First-principles data

- MgFeO2 (space group P4/mmm): MACE-MPA-0 (machine-learned potential) (remark: without LO-TO splitting) highest zone-center phonon 339 cm-1
- Mg3Pb4S7 (space group R-3m), +2.25% uniaxial strain along [0001], other dimensions held: HSE06 calculated smallest direct gap 1.531 eV
- BeCuAgGeTe4 (space group I-4): MACE-MPA-0 (machine-learned potential) volume 28.0 Å³/atom
- Be2Zn3CdSe2Te4 (space group C2): PBEsol (remark: doubtful) mean electronic relative permittivity 8.181, long-wavelength refractive index (mean over directions) 2.860
- MoPt4 (space group I4/m), +0.5% biaxial strain in the (001) plane: MEAM (force field) (remark: without LO-TO splitting) highest zone-center phonon 184 cm-1
- Ti4Ru (space group R-3m): r²SCAN volume 15.9 Å³/atom
- Heusler TiRu2Sn (space group Fm-3m): PBEsol lowest optical phonon at the zone centre (negative if imaginary) 212.1 cm⁻¹
- TaNbAgNi (space group P4mm): LDA formation energy 0.08 eV/atom
- chalcopyrite zinc tin arsenide: r²SCAN lowest optical phonon at the zone centre (negative if imaginary) 65.92 cm⁻¹, mean lattice thermal conductivity at 300 K 17.32 W/(m K), lattice thermal conductivity across the c axis at 300 K 16.85 W/(m K), lattice thermal conductivity along the c axis at 300 K 18.27 W/(m K), mean lattice thermal conductivity at 300 K with a single isotope of each element 17.79 W/(m K) [measured: thermal conductivity 15 W/(m K) (chalcopyrite, 300 K), thermal conductivity 7.4 W/(m K) (298 K)]
- rock-salt InN (space group Fm-3m), +1.5% uniaxial strain along [110]: r²SCAN+SOC calculated band gap 0.33 eV [measured: unstrained InN (P63mc): band gap 0.7 eV (300 K, direct)]
- Si4GeSn3 (space group Cmm2), (001) in-plane biaxial strain of +3%: r²SCAN lattice constant a 8.491 Å, lattice constant b 8.601 Å, lattice constant c 5.789 Å, density 4.251 g/cm³, mean distance to the nearest neighbour 2.525 Å, shortest distance from Si to its first shell of neighbours 2.465 Å
- YAuF6 (space group R-3): PBEsol (remark: without LO-TO splitting) highest zone-center phonon 574 cm-1
- SrMgAuSiGe (space group C222_1): PET-OMat-S (machine-learned potential) bulk modulus 63 GPa
- Cd2Mg5O7 (space group R3m): HSE06 calculated smallest direct gap 1.592 eV, hole mass (harmonic mean over directions) 1.272 m_e
- Nb2RuCu (space group Cmmm): GAM density of states within about 0.2 eV of the Fermi level 0.879 states/eV per atom, mean Fermi velocity 4.030 10⁵ m/s
- SrIn2Se4 (space group I422): PBEsol+SOC calculated band gap 1.56 eV